DFT results

At the GGA-PBEsol level, Sc₃Pt₂ (P3̄m1, No. 164) shows a volume per atom of 19.8 Å³ per atom. According to HSEsol, Nb3Te (Pm-3n) has a volume per atom of 17.6 Å³ per atom. According to GGA-PBEsol, TiCo₂Cu (P4/mmm, No. 123) has a volume per atom of 11.3 Å³ per atom. At the HSEsol level, ZrNbC (P3̄m1, No. 164) (superlattice with a 4 + 4 repeat) shows a density of states N(E) averaged over approximately EF ± 0.4 eV of 0.425 states/eV per atom. At the MACE-MPA-0 (machine-learned potential) level, MoFe₃Co (Cm, No. 8) shows a Hill shear modulus of 66.60 GPa, a modulus of elasticity (Hill average) of 179.6 GPa, a VRH Poisson's ratio of 0.348, a polycrystalline P-wave velocity of 5.737 km/s, a transverse sound velocity vt of the polycrystalline aggregate of 2.768 km/s and a Debye temperature (elastic) of 401.1 K. According to PET-OMat-S (machine-learned potential), Ag2B (P63/mmc) has a compression modulus of 98 GPa. According to PET-OMat-S (machine-learned potential), MgZrNi4 (F-43m) has a compression modulus of 150 GPa. At the r²SCAN level, a free-standing 2D crystal of VSe₂H (double layer, interlayer rotation 180°, Se–Se eclipsed across the interface) shows a calculated energy band gap of 1.50 eV.